{"formula": "ordered Cs0.5Rb0.5NbO3", "sg": "P-1, No. 2", "xc": "DFT (r2SCAN)", "net magnetization [μ_B/atom]": 0.00}
{"formula": "TiMoNi2B2", "sg": "Pmn21", "xc": "DFT (r2SCAN)", "net magnetization [μ_B/atom]": 0.00}